{"compound": "antiferroelectric KCN", "method": "HSE06", "computed VBM–CBM gap [eV]": 6.9}
{"compound": "Ag3BO3-II", "method": "r2SCAN", "incompressibility [GPa]": 76}